Calculated properties

r2SCAN run on tin substituting for copper at the Σ5 (310)[001] symmetric tilt grain boundary in θ-CuAl2, most stable site, solute coverage of 1 atom per 0.91 nm² finished: d_min(Sn-Cu) at the Sn solute = 2.43 Å, d_min(Sn-Al) at the Sn solute = 2.68 Å, Bader charge of solute Sn = -1.01 e, atomic volume of the Sn solute (Voronoi) = 16.9 Å^3